Simulation summary

Calculations on CrIr3Rh2 intermetallic [Amm2, #38] with MACE-MPA-0 (machine-learned potential) yield a G_VRH of 158.2 GPa, an E_VRH of 406.4 GPa, a Poisson's ratio νH in the Hill approximation of 0.284, a polycrystalline longitudinal sound velocity of 5.611 km/s, a S-wave velocity of the polycrystalline material of 3.081 km/s and an elastic Debye temperature θD of 425.7 K.

Calculations on TiMnIr6 [P-6m2] with SevenNet-0 (machine-learned potential) yield a G_VRH of 57.81 GPa, an E_VRH of 161.6 GPa, an elastic stiffness constant C11 of 332.6 GPa, an elastic stiffness constant C12 of 222.5 GPa, an elastic stiffness constant C13 of 212.9 GPa and an elastic stiffness constant C33 of 402.9 GPa.